Simulation summary

Within r²SCAN, the (010) surface of In4GaPAs4 [Cm] (8.4 Å film) is found to have a calculated bandgap energy of 1.33 eV.